DFT results

Compound, Symmetry, Case, Method, Remark, Result
lutetium monosilicide, Cmcm, antisite Si on the Lu sublattice, PBEsol + dilute-defect thermodynamics, not checked against measurements, "E_f^eff (300 °C, stoichiometric) 2.55 eV; effective formation energy at 300 °C with 0.2 at.% excess Lu 7.09 eV; effective formation energy at 300 °C with 0.2 at.% excess Si 0.00 eV"
Y5Ge4, Cmce, "r2SCAN-relaxed structure, b < c < a", PBEsol, -, vF (Fermi-surface average) 3.30 ×10⁵ m/s
α-gallium(III) oxide, R-3c, "interstitial Fe atom, defect density 1e20 cm-3, +2 charge state, 4 unpaired spins, 300 K, BTE-RTA, electron-phonon scattering not included", r2SCAN + T-matrix and Boltzmann transport, this method missed its lab check on dopants that give free carriers; the defect's scattering is probably a little low; leaves out scattering by the defect's spin or reorientation, phonon frequency f_50 at 50% of the accumulated κph 2.2 THz; phonon MFP at 50% thermal conductivity accumulation 64 nm
H-passivated Si(110), -, "reaction Si3H8(g) + H* → SiH3* + Si2H6(g) (exchange with a surface group; the molecule's Si atom gives one of its own H atoms to the leaving group, and takes the surface's) at a surface Si atom, slab model with a 1.25 nm² lateral cell", RPBE//r2SCAN+rVV10, not checked against measurements, "adsorption energy before reaction, E(adsorbed) − E(separated) 0.22 eV; reaction energy with both reactants and products at infinite separation 0.12 eV; energy change from separated reactants to products still adsorbed on the surface 0.25 eV; desorption energy of the volatile product -0.13 eV"